{"compound": "orthorhombic La2Ag5PtAl4", "space_group": "Cmmm", "method": "r2SCAN", "mean interatomic distance between platinum and its 8 nearest neighbouring atoms [Å]": 2.701}